First-principles data

[GFN1-xTB (tight binding)] alpha-wolfram, biaxial ε∥ = -2%, (111) plane: elastic strain energy = 25.76 meV per atom, average in-plane stress (tensile positive) = -12.65 GPa
[MEAM (force field)] wurtzite aluminium nitride in P63mc, -1.5% axial strain in the [11-20] direction: elastic strain energy = 1.473 meV per atom, uniaxial stress σ (positive in tension) = -3.119 GPa
[LAK] cubic gallium monoarsenide, (001)-plane biaxial strain: +4.5%, cell clamped out of plane: elastic strain energy = 42.85 meV per atom, average in-plane stress (tensile positive) = 5.678 GPa
[SevenNet-0 (machine-learned potential)] NaNCO in R3m, biaxial ε∥ = +2%, (0001) plane: elastic strain energy = 1.476 meV per atom, average in-plane stress (tensile positive) = 0.758 GPa